[r2SCAN+SOC] cubic AlF₆Sc in Fm3̄m, n-type carriers (remark: The electrons are so heavy that they may hop rather than move in bands, which the calculation assumes): peak τ-scaled power factor σS²/τ at 300 K = 15 ×10¹⁰ W/(m K² s), peak τ-scaled power factor σS²/τ at 600 K = 12 ×10¹⁰ W/(m K² s), peak τ-scaled power factor σS²/τ at 900 K = 9.2 ×10¹⁰ W/(m K² s)